First-principles data

Pd3NiSn2Sb6 [R-3] was studied in DFT-r2SCAN, where its D(E) averaged from about 0.4 eV below to about 0.4 eV above E$_{F}$ equals 0.406 states/eV per atom.
Within DFT-r2SCAN, Pd$_{2}$SrAsP$_{3}$ [Imm2] (biaxial ε$_{∥}$ = -0.8%, (010) plane) is found to have a longest center-to-vertex distance in the As coordination polyhedron of 2.495 Å and a perpendicular strain ε$_{⊥}$ along the (010) normal of 0.505 %.